BaCuAgVS4 in C2, monoclinic by WC (remark: doubtful: it includes the strain energy of another functional's geometry) → mixing enthalpy with respect to I222 BaAg2VS4 and I222 BaCu2VS4 -5.940 meV/atom